Computed values

Compound	System	Functional	Remark	Total energy referenced to the polar state [meV per 5-atom cell]
single layer of Ga₂S₃ adopting an α-In₂Se₃-type lattice	at -1% biaxial strain, in a form with sixfold metals and the middle anion off-centre, on the polar form's lattice	LDA	not checked against measurements	112.32
an α-In2Se3-type monolayer of Al2S2Se (S-Al-S-Al-Se from the bottom)	the polar form is the one with its fourfold metal below, in a form that is polar, but stacked as AbBaC, on its own relaxed lattice	GGA-PBEsol	not checked against measurements	5.57
α-In₂Se₃-type In₂S₂Se monolayer ordered S-In-S-In-Se upward	the polar form is the one with its fourfold metal below, in a form with sixfold metals and the middle anion off-centre, on its own relaxed lattice	LDA	not checked against measurements	-36.47